Compound; Space group; Case; Method; Remark; Result
Mn2CoCuSb2; P-4m2; +1.5% biaxial strain in the (100) plane; PBEsol; -; net magnetic moment 1.3 μB/atom
ZnHgSeTe; Pmm2; +1% biaxial strain in the (100) plane; PBE+D3; -; "energy relative to the unstrained cell 1.252 meV/atom; mean in-plane stress, positive in tension 0.825 GPa"
trigonal BAlSb2; P3m1; -; r2SCAN; -; volume 24 Å³/atom
RuIrSi4; P4/mmm; +2% biaxial strain in the (110) plane; PBE; -; "density of states within about 0.2 eV of the Fermi level 0.560 states/eV per atom; energy relative to the unstrained cell 3.775 meV/atom; mean in-plane stress, positive in tension 2.292 GPa"
orthorhombic SnCdSSe; Pmm2; -; PET-OMat-S (machine-learned potential); -; formation energy -0.4 eV/atom
rhombohedral K2NiS2O6; R-3m; -; r2SCAN; -; net magnetic moment 0.0 μB/atom
orthorhombic Ga4N3Sb; Amm2; -; SevenNet-l3i5 (machine-learned potential); without LO-TO splitting; highest zone-center phonon frequency 436 cm-1
orthorhombic Pb3SeO6; Cmcm; at p = 6 GPa; r2SCAN+rVV10; -; volume 16 Å³/atom
monoclinic LuScSi2O7; C2; -; HSEsol; -; theoretical smallest direct gap 6.647 eV
rhombohedral Li2NbBiS6; R-3; -; MACE-MPA-0 (machine-learned potential); doubtful: it relaxed to a cell whose proportions differ from the given one's by over 8%; lowest optical phonon at the zone centre (negative if imaginary) -84.49 cm⁻¹
tetragonal Ce3ZrO8; P4/mmm; -; r2SCAN; -; theoretical smallest direct gap 2.186 eV
CaMgTi2P4; P4/mmm; -; r2SCAN; -; theoretical band gap 0.0 eV